Computed values

Within r2SCAN + spin-orbit coupling, Li3As11 [#8] is found to have a r2SCAN+SOC band gap of 0.82 eV.

BaSr2SnCl8 [#47] was studied in r2SCAN + spin-orbit coupling, where its r2SCAN+SOC band gap equals 3.97 eV.

Within r2SCAN + spin-orbit coupling, CuCoGeS4 [#74] is found to have a r2SCAN+SOC band gap of 0.50 eV.

CaBeAsH [R-3m] was studied in r2SCAN + spin-orbit coupling, where its r2SCAN+SOC band gap equals 0.94 eV.